HfWN2 [P-6], +1.6% equibiaxial strain in (10-10) / rev-vdW-DF2 / mean density of states in a window of roughly ±0.4 eV centred on E_F: 0.182 states/eV per atom